BiSbSeTe2 [R3m], 2D slab, number of layers: 3; revPBE+D3(BJ) (remark: doubtful); valence band maximum below the vacuum level 4.9 eV
ordered GeS0.25Se0.75 [Pmc21], 2D slab, number of layers: 2; rev-vdW-DF2 (remark: doubtful); valence band maximum below the vacuum level 4.8 eV